Computed values

Within r2SCAN, MgHfZrPd (P4mm) is found to have a lattice parameter along the a axis of 3.270 Å, a c of 7.454 Å, a ρ of 8.344 g/cm³, a ⟨d_NN⟩ of 2.870 Å and a minimum nearest-neighbour distance of 2.790 Å.
Within r2SCAN, Ru substituting for Ir in MoIr2Al (P4/mmm) (1 in 16) is found to have a lattice parameter along the a axis of 2.840 Å, a c of 6.982 Å, an average of the 12 shortest interatomic distances from the doping site of 2.707 Å and a change in average atomic volume of -0.077 %.
Within r2SCAN+rVV10, a Se-on-S substitution (next to 3 Mo) in ordered W0.25Mo0.75STe (P-6m2, #187) (substituted fraction x = 1/16) is found to have a lattice parameter along the a axis of 3.343 Å, a c of 26.79 Å, an average of the 3 shortest interatomic distances from the doping site of 2.560 Å and a change in average atomic volume of 0.458 %.
Ba substituting for Sr in Sr3ScCrO6 (R-3c) (16.7% Ba) was studied in HSE06 (remark: not the ground state), where its lattice parameter along the a axis equals 9.781 Å, its c equals 10.94 Å, its average of the 8 shortest interatomic distances from the doping site equals 2.710 Å and its change in average atomic volume equals 2.376 %.
Within r2SCAN, FeW2Ta3 (P4/mmm, #123) is found to have a lattice parameter along the a axis of 3.189 Å and a c of 9.483 Å.
Within r2SCAN, Be substituting for Ga (6-fold site) in Ga2GeO5 (Pnnm) (1 in 8) is found to have a lattice parameter along the a axis of 8.218 Å, a b lattice parameter of 8.203 Å, a c of 5.802 Å and a change in average atomic volume of -0.639 %.
Within PBEsol, a Sn-on-Pt substitution (11-fold site) in diplatinum silicide (P31m, #157) (substituted fraction x = 1/18) is found to have a lattice parameter along the a axis of 6.495 Å, a c of 3.642 Å and a change in average atomic volume of 2.483 %.
Within r2SCAN, a Se-on-As substitution in BeK4As2 (R-3m, #166) (substituted fraction x = 1/8) is found to have a lattice parameter along the a axis of 5.732 Å, a c of 25.96 Å, an average distance from the dopant site to its nearest neighbor of 2.058 Å and a change in average atomic volume of 2.425 %.
Within r2SCAN, P substituting for C (site 2 of 4) in SnSi7C8 (Fmm2) (6.25% P) is found to have a lattice parameter along the a axis of 6.364 Å, a b lattice parameter of 12.71 Å, a c of 8.959 Å, an average of the 4 shortest interatomic distances from the doping site of 2.187 Å and a change in average atomic volume of 3.606 %.
Within PBEsol, Sn3Au (C2, #5) is found to have a lattice parameter along the a axis of 12.92 Å, a b lattice parameter of 11.62 Å and a c of 5.657 Å.
Within PBEsol, an Ag-on-Si substitution (site 1 of 3) in Fe11Si5 (Pm-3m, #221) (substituted fraction x = 1/10) is found to have a lattice parameter along the a axis of 5.547 Å, an average of the 8 shortest interatomic distances from the doping site of 2.467 Å and a change in average atomic volume of 2.492 %.
Within r2SCAN, a Br-on-Po substitution in MgSr2PoO6 (C2/m, #12) (substituted fraction x = 1/4) is found to have a lattice parameter along the a axis of 9.843 Å, a b lattice parameter of 5.675 Å, a c of 5.733 Å, an average of the 6 shortest interatomic distances from the doping site of 1.909 Å and a change in average atomic volume of -2.119 %.
Within r2SCAN, YBaP2O8 (P-3m1, #164) is found to have a lattice parameter along the a axis of 5.385 Å and a c of 7.662 Å.
A P-on-Se substitution (site 3 of 3) in TiZr2Se3Te3 (P3m1, #156) (substituted fraction x = 1/12) was studied in r2SCAN+D3(BJ), where its lattice parameter along the a axis equals 3.808 Å, its c equals 19.00 Å, its average of the 3 shortest interatomic distances from the doping site equals 2.563 Å and its change in average atomic volume equals -1.780 %.
Within PBEsol, ordered TiNiGe0.25Si0.75 (Pm, #6) is found to have a lattice parameter along the a axis of 6.119 Å, a b lattice parameter of 3.645 Å, a c of 6.986 Å and a lattice angle β of the conventional cell of 90.27 deg.
Within r2SCAN+D3(BJ), a Pb-on-Ga substitution (site 1 of 3) in ordered In0.25Ga0.75Te0.25S0.75 (P3m1, #156) (substituted fraction x = 1/12) is found to have a lattice parameter along the a axis of 3.831 Å, a c of 15.98 Å, an average of the 4 shortest interatomic distances from the doping site of 2.939 Å and a change in average atomic volume of 1.988 %.
A Sn-on-Ta substitution (site 1 of 2) in MoTa2Zr2C5 (Cm, #8) (substituted fraction x = 1/6) was studied in r2SCAN, where its lattice parameter along the a axis equals 5.592 Å, its b lattice parameter equals 3.228 Å, its c equals 13.22 Å, its average of the 6 shortest interatomic distances from the doping site equals 2.300 Å and its change in average atomic volume equals 1.347 %.
Within r2SCAN+D3(BJ), WTaS2Te2 (P3m1, #156) is found to have a lattice parameter along the a axis of 3.382 Å and a c of 26.64 Å.
scandium oxyfluoride (P41212, #92) was studied in r2SCAN, where its lattice parameter along the a axis equals 4.868 Å and its c equals 6.384 Å.
AuNi3 (I4/mmm, #139) was studied in PBEsol, where its lattice parameter along the a axis equals 3.646 Å and its c equals 7.261 Å.
Ti substituting for Nb in Nb3Mo5 (Im-3m) (1 in 12) was studied in r2SCAN, where its lattice parameter along the a axis equals 6.392 Å, its average of the 8 shortest interatomic distances from the doping site equals 2.766 Å and its change in average atomic volume equals -0.406 %.
Within r2SCAN, PdSi3P4 (I-42m, #121) is found to have a lattice parameter along the a axis of 5.261 Å and a c of 10.52 Å.
Within r2SCAN, Mg2PtPd3 (Cmmm) is found to have a lattice parameter along the a axis of 3.994 Å, a b lattice parameter of 12.25 Å, a c of 3.784 Å, a ρ of 10.10 g/cm³, a ⟨d_NN⟩ of 2.723 Å and an avg. distance from Pd to its 12 NNs of 2.798 Å.
A freestanding sheet of ZnPSeS2 was studied in r2SCAN, where its lattice parameter along the a axis equals 6.134 Å, its b lattice parameter equals 10.46 Å and its height difference Δz between the highest and lowest atoms equals 3.443 Å.
Within r2SCAN, a Si-on-Al substitution (next to 4 P) in ordered In0.25Al0.75P0.75Sb0.25 (R3m, #160) (substituted fraction x = 1/12) is found to have a lattice parameter along the a axis of 4.071 Å, a c of 39.75 Å, an average of the 4 shortest interatomic distances from the doping site of 2.373 Å and a change in average atomic volume of -0.411 %.
A (110)-oriented slab of GaCuY2 (thickness ≈ 7 Å) was studied in PBEsol, where its lattice parameter along the a axis equals 4.937 Å, its b lattice parameter equals 6.982 Å, its ⟨d_NN⟩ equals 2.925 Å and its height difference Δz between the highest and lowest atoms equals 5.149 Å.
Zn3CdCsAs3 (Pmm2, #25) was studied in r2SCAN, where its lattice parameter along the a axis equals 4.234 Å, its b lattice parameter equals 4.310 Å and its c equals 10.78 Å.
Ba4P2S (I41/amd) was studied in r2SCAN, where its lattice parameter along the a axis equals 9.446 Å and its c equals 13.32 Å.
Within PBEsol, a (001) film of Pt2NiCu3 (about 11 Å thick (on the ordered crystal's own axes)) is found to have a lattice parameter along the a axis of 3.694 Å, a b lattice parameter of 3.694 Å, a ⟨d_NN⟩ of 2.545 Å and a height difference Δz between the highest and lowest atoms of 9.041 Å.
Within HSE06, a Sb-on-Mg substitution in calcium titanate-type magnesium aluminum oxide (substituted fraction x = 1/10) is found to have a lattice parameter along the a axis of 2.800 Å, a b lattice parameter of 9.233 Å, a c of 9.449 Å, an average of the 6 shortest interatomic distances from the doping site of 2.340 Å and a change in average atomic volume of 2.811 %.
Within r2SCAN, a Ge-on-Ga substitution (4-fold site) in Ga4CoCa (Cmcm, #63) (x_Ge = 12.5%) is found to have a lattice parameter along the a axis of 4.062 Å, a b lattice parameter of 15.59 Å, a c of 6.460 Å, an average of the 4 shortest interatomic distances from the doping site of 2.430 Å and a change in average atomic volume of -0.353 %.
Within r2SCAN, a Pb-on-Ga substitution in GaIrSc (Pnma, #62) (substituted fraction x = 1/8) is found to have a lattice parameter along the a axis of 6.412 Å, a b lattice parameter of 4.301 Å, a c of 7.560 Å, an average of the 4 shortest interatomic distances from the doping site of 2.693 Å and a change in average atomic volume of 2.484 %.